[B2GP-PLYP-D3(BJ)//ωB97X-D3(BJ)] the gas-phase ion-pair formation e⁻ + WClBr → WBr⁺ + Cl⁻ + e⁻ (remark: not checked against measurements; a ground state's spin is unsure): reaction threshold energy from thermochemistry at 0 K = 8.79 eV
[r2SCAN meta-GGA] amorphous phase of In-Ga-Zn-O with 5:1:6 cation stoichiometry, In atom (bonded to 6 O; to 5 O without the defect; 2.67 Å from the defect) at interstitial H (charge +1; as a hydroxyl; nearest metals In at 2.5 Å, In at 2.7 Å, In at 2.7 Å, Zn at 2.8 Å and Zn at 3.0 Å) (remark: not checked against measurements; a learned potential made the glass; without the cell's charged background, about 0.2 eV higher per unit of positive charge; with the core hole its sign may differ): In 1s binding energy shift without final-state effects, relative to the In average in the defect-free film = -0.13 eV, initial-state In 1s core-level binding energy shift relative to the same atom in the defect-free structure = -0.30 eV
[scalar-relativistic r2SCAN] an isolated pair of neutral Be and Ga atoms, lowest electronic state found: splitting between the two lowest-energy electron configurations found (R = 1.6 Å) = 0.79 eV, splitting between the two lowest-energy electron configurations found (R = 1.8 Å) = 0.12 eV, splitting between the two lowest-energy electron configurations found (R = 2 Å) = 0.38 eV, splitting between the two lowest-energy electron configurations found (R = 2.2 Å) = 0.51 eV
[LAK on r2SCAN geometries] amorphous phase of In-Ga-Zn-O with 3:2:1 cation stoichiometry, O atom (bonded to 2 In and 1 Zn at 1.94 to 2.10 Å), defect-free, quenched sample 2 (remark: such values missed their lab check; a learned potential made the glass): ¹⁷O quadrupole coupling C_Q (eQV_zz/h) = 4.89 MHz
[LAK ΔSCF on r2SCAN geometries] amorphous phase of In-Ga-Zn-O with 1:2:1 cation stoichiometry, Ga atom (with a share of the trapped electrons; neighbours O at 1.86, 1.87 and 1.87 Å; nearest metal Ga at 2.58 Å; 1.6 Å from the defect) at an O vacancy (charge 0; the missing O was bonded to 2 Ga and 1 Zn; nearest metals Ga at 1.5 Å, Ga at 1.6 Å, Zn at 2.1 Å, Zn at 3.4 Å and Ga at 3.5 Å) (remark: not checked against measurements; a learned potential made the glass): Ga 2p binding energy relative to the average for gallium in the defect-free film = -0.44 eV
[HSE06 on r2SCAN geometries] low-density amorphous structure of InGaZnO4 at 4.75 grams per cubic centimetre, Ga atom (bonded to 4 O; 3.18 Å from the defect) at an O vacancy holding one H (charge +1; as H on metal; the missing O was bonded to 1 In, 1 Ga and 1 Zn; nearest metals Zn at 1.8 Å, Ga at 2.2 Å, In at 2.2 Å, Ga at 3.2 Å and Zn at 3.7 Å) (remark: such values missed their lab check; a learned potential made the glass): ⁷¹Ga quadrupolar coupling constant C_Q = 25.4 MHz
[CCSD(T)//ωB97X-D3(BJ)] the gas-phase ligand exchange SiH2I2 + Al(CH3)3 → SiH2ICH3 + Al(CH3)2I (remark: not checked against measurements; its basis overbinds saddles with such heavy atoms, so the barrier is probably too low): activation enthalpy at 298 K relative to the separated reactants on the singlet surface = 71.2 kJ/mol
[transition-state theory on HSE06-D3(BJ)//r2SCAN+rVV10 (no better than guessing on published processes)] natively oxidised tungsten (modelled by amorphous WO3 with 4.1 OH per square nanometre) against amorphous SiO2 with 4.1 OH per square nanometre, initial uptake of tricarbonyl(trimethylenemethane)ruthenium after the inhibitor trimethoxy(propyl)silane (100 Pa; a full layer wherever it stays), precursor at 10 Pa (remark: r2SCAN+rVV10 missed its lab check on sticking probabilities; first steps on ideal surfaces, not a film's selectivity; one patch of a glass that a learned potential made; the limits are for a further step that takes 1 s or no time; the reference surface relaxed to a lower form; the slab has a lower form; this approach missed its lab check on selectivity; uptake on oxidised W is rough): lower limit of log10 of the uptake rate on oxidized W over that on SiO2 at 250 °C = -5.2, lower limit of log10 of the uptake rate on oxidized W over that on SiO2 at 350 °C = -4.2, upper bound of the log10 uptake-rate ratio of oxidised W to SiO2 at 250 °C = -2.9, upper bound of the log10 uptake-rate ratio of oxidised W to SiO2 at 350 °C = -0.2
[rev-vdW-DF2] adsorbed TiF on Si-terminated C54-TiSi2(111): nearest surface Si distance from adsorbate Ti = 2.58 Å, shortest Ti_ads–Ti_surf distance = 2.75 Å, length of the Ti–F bond in the adsorbed state = 1.79 Å
[GGA-PBEsol] scandium and niobium co-doped HfO2, antipolar orthorhombic phase (Pbca), at 6.25% and 6.25% of cation sites, respectively, stress-free, one quasi-random Hf28Sc2Nb2O64 cell (remark: not checked against measurements): shortest edge length of the pseudo-cubic unit cell = 4.978 Å, second-longest pseudocubic lattice parameter = 5.037 Å, longest edge of the pseudocubic cell = 5.207 Å
[a mean-field microkinetic model on r2SCAN+rVV10//rev-vdW-DF2 (worse than guessing on published processes)] thermal ALD of RhSi on Si-terminated MnP-type RhSi(011) (axes b < a < c) from Rh(Me-amd)(CO)2, then SiH3CH3, doses: 10 Pa for 2 s then 100 Pa for 10 s, with 5 s purges, Me-amd: N,N'-dimethylacetamidinate (remark: this model missed its lab check; growth from the precursor alone may be false; the precursor already loosens a ligand as it lands; the model has no sink for the precursor's carbon, so any that stays limits growth; unlimited, CVD-like growth from an endless supply of gas, with solid C favoured): net number of Rh atoms deposited per unit area per cycle at 200 °C = 0.79 atoms/nm², net number of Si atoms deposited per unit area per cycle at 200 °C = 1.1 atoms/nm², net number of Rh atoms deposited per unit area per cycle at 300 °C = 30 atoms/nm², net number of Si atoms deposited per unit area per cycle at 300 °C = 40 atoms/nm², net number of Rh atoms deposited per unit area per cycle at 400 °C = 1600 atoms/nm², net number of Si atoms deposited per unit area per cycle at 400 °C = 2100 atoms/nm²
[HSE06 hybrid DFT] V_O in a-In-Zn-O (In:Zn = 1:5), 150-atom sample no. 4, Fermi level at the conduction band minimum, against ½O2 (remark: a learned potential made the glass; not checked against measurements; corrected for the glass's own relaxation): ΔE_f of the most stable configuration among the sites, q = +2 = 1.72 eV, ΔE_f of the most stable configuration among the sites, q = 0 = 2.74 eV
[ωB97X-D3(BJ)] gaseous GaOCl⁻, doublet, anion of: chlorooxogallium: zero-point vibrational energy = 0.074 eV
[rev-vdW-DF2//r2SCAN+rVV10] Me2NNH2 adsorbed on α-cristobalite SiO2(101) with 4.9 single silanols per nm², coverage 0.61 per nm², intact (remark: the same calculation in r2SCAN+rVV10 missed its lab check): adsorption energy, defined as E(adsorbate/surface) − E(surface) − E(free adsorbate) = -0.98 eV
[rev-vdW-DF2//r2SCAN+rVV10] Ru(0001) + 1.0 F nm⁻² (terrace), etch step *RuF4 + *F → RuF5(g) (the Ru is an adatom, and takes F from the terrace), 1.01 nm² cell (remark: not checked against measurements; other bonds change too; the open-shell product is less sure): overall energy barrier, desorption included (largest energy rise from any state to any later state) = 4.71 eV
[ωB97M-V/SMD//B3LYP-D4] the first intermediate in the aqueous cleavage of the Ge-H bond of GeH(GeH3)2-H (a cluster model of germanium) by OH⁻, 2 further explicit waters, etchant at 1 mol/L, associative path; at this point: adduct: Ge-H WBO (bond to leaving group) = 0.93, net atomic charge of the germanium centre from intrinsic atomic orbitals = 0.55 e, IAO charge on the leaving H = -0.10 e, Wiberg bond order (WBO) of the new germanium–oxygen bond = 0.52